DFT results

crystal	space group	case	functional	calculated energy gap [eV]
potassium calcium mercury antimonide KCaHgSb	P4̄3m	-	DFT (LDA)	0.90
α-O	-	C2/m before relaxation	HSE06+D3	4.30
calcium niobium oxide Ca₃Nb₂O₈	R3̄m	-	DFT-HSE06	5.79
Ruddlesden–Popper Li₂Nb₂O₇Sr	I4/mmm	-	GW (G0W0 from r2SCAN)	3.03
LaMoSbO6	P312	-	PBEsol+DMFT	0.90
intermetallic AuZn₂	Immm	keeping the AuAg₂ lattice	DFT-r2SCAN	0.00
C16H4Cl4N4	P-1	-	DSH	3.15
C₃₆H₃₀N₄	P1̄	-	B1WC	1.28
intermetallic Ru₃Ir₄Co	Amm2	-	PBEsol+DMFT	0.00
niobium vanadium oxide NbVO₅	Cc	-	r2SCANh	3.11
zirconium vanadium carbide ZrV₂C₂	Immm	-	DFT-HSE06	0.00
intermetallic MgSc₄Ir₂	R3̄m	-	DFT-HSE06	0.00
brownmillerite Sr2In2O5	Ima2	+1.6% biaxial strain in the (100) plane	DFT-r2SCAN	1.48
calcium bismuth tantalum oxide Ca₂BiTaO₆	Amm2	-	HSE06@PBE	4.27
C₆H₈B₂O₄	P1̄	(010) in-plane biaxial strain of +1.2%	evGW@r2SCAN	6.53
intermetallic Ti₂Co₂Al	Immm	-	DFT (LDA)	0.00